Calculated properties

[HSE06] IrO(Se2O5)(SeO3) in Cc: calculated E_gap = 0.98 eV
[r2SCAN] Ti3TaNi12 in P4/mmm: calculated E_gap = 0.00 eV
[HSE06] Ba5AuP2O in Cmc2_1: calculated E_gap = 0.00 eV
[HSE06] C3H4N6O4 in Pna2_1: calculated E_gap = 2.37 eV
[HSE06] Mg3Rh3Si8 in F-43m: calculated E_gap = 0.00 eV
[r2SCAN+rVV10] C15H8F3NO2 in Cc: calculated E_gap = 2.99 eV
[HSE06] CeTcPO in P4/nmm: calculated E_gap = 0.00 eV
[HSE06] CePtSn in Pnma: calculated E_gap = 0.00 eV
[GW (G0W0 from r2SCAN)] PrCuS2 in P2_1/c (remark: 4f levels left out): calculated E_gap = 1.93 eV
[r2SCAN] Mg2Ir2Ge in P4/mbm: calculated E_gap = 0.00 eV
[HSE06] LiTlUTe3 in Cmcm: calculated E_gap = 1.59 eV
[r2SCAN] VWMo in Cm: calculated E_gap = 0.00 eV
[HSE06] LiNbRuSn in F-43m: calculated E_gap = 1.00 eV
[HSE06] CuAgAu2 in I4/mmm: calculated E_gap = 0.00 eV
[HSE06] Cs3PoF8 in I-42m: calculated E_gap = 0.85 eV
[HSE06] beta-VO(PO4) in Pnma: calculated E_gap = 3.29 eV
[r2SCAN] La2HfZrP4 in P2/m: calculated E_gap = 0.00 eV
[r2SCAN] LaAlS3 in Pna2_1: calculated E_gap = 2.85 eV
[r2SCAN] La5Ga2As in I4/mcm: calculated E_gap = 0.00 eV
[HSE06] TlPrMo2O8 in P4/nnc (remark: 4f levels left out): calculated E_gap = 4.63 eV
[HSE06] VWO4 in I4_1md: calculated E_gap = 0.92 eV
[r2SCAN] CuZn15 in P-6m2: calculated E_gap = 0.00 eV
[r2SCAN+rVV10] CsHoCdTe3 in Cmcm (remark: 4f levels left out): calculated E_gap = 1.83 eV
[HSE06] Ag2AlGeS4 in I-4: calculated E_gap = 0.61 eV